DFT results

LAK on r2SCAN geometries predicts that an O vacancy (charge +1; the missing O was bonded to 3 In; nearest metals In at 1.9 Å, In at 2.0 Å, In at 2.6 Å, Ga at 2.9 Å and In at 3.1 Å) in amorphous InGaZnO4 with a low mass density of 5.53 g cm⁻³ (remark: not checked against measurements; a learned potential made the glass; this form is never the stable one in HSE06) has an In, Ga and H hyperfine-induced ESR width (SD of the full spectrum about its centre) of 275.8 mT, a standard deviation σ of the entire In, Ga and H hyperfine pattern in ESR after removing the nucleus with the largest contribution of 142.3 mT and a spin delocalization (participation ratio, fraction of the ~170-atom cell) of 0.053.